Calculated properties

- bare Cu(111) vs. methylated a-SiO$_{2}$ as a SiOCH model (2.8 nm⁻² Si-CH$_{3}$, 1.4 nm⁻² OH), initial uptake of RuO4 after the inhibitor benzotriazole (100 Pa; a layer with a one-molecule gap in each cell wherever it stays), precursor partial pressure 10 Pa: transition-state theory on r2SCAN+rVV10 (no better than guessing on published processes) (remark: this method missed its lab check on sticking probabilities; first steps on ideal surfaces, not a film's selectivity; one patch of a glass that a learned potential made; the slab may have a lower form; this approach missed its lab check on selectivity; uptake on Cu(111) is rough; uptake on SiOCH may be too low) log10 of the uptake rate on Cu(111) over that on SiOCH (150 °C) 13.2, log10 of the uptake rate on Cu(111) over that on SiOCH (250 °C) 11.3, log10 of the uptake rate on Cu(111) over that on SiOCH (350 °C) 9.8